{"formula": "the gas-phase dissociation ZnEtCl⁺ → ZnCl⁺ + C2H5", "xc": "ωB97M-V//ωB97X-D3(BJ)", "remark": "not checked against measurements", "dissociation energy at 0 K [eV]": 2.30}
{"formula": "the reaction cyclo[CCCHCHCH]* → CCHCHCHC* on Al-terminated γ-TiAl(110)", "xc": "harmonic transition-state theory on rev-vdW-DF2", "remark": "this method missed its lab check on barriers", "log10 of the forward rate constant in s⁻¹ (200 °C)": 10.8, "log10 of the forward rate constant in s⁻¹ (300 °C)": 11.2, "log10 of the forward rate constant in s⁻¹ (400 °C)": 11.5, "log10 of the backward rate constant in s⁻¹ (300 °C)": 6.5}